Computed values

* RbKC2 [Cc]: PBEsol formation energy from the elements 0.36 eV atom⁻¹
* Fe3TlGe2 [P6/mmm]: PBEsol+DMFT (remark: not the ground state) largest paramagnetic-state d-shell local moment at long times 1.197 Bohr magnetons, largest equal-time local magnetic moment of any d shell 2.000 Bohr magnetons, mass enhancement factor 3.030
* ZrSi₃S₈ [P-3m1]: rVV10 calculated band gap 0.27 eV
* BaNi₂Si [P6₃/mmc]: HSE06 calculated band gap 0.00 eV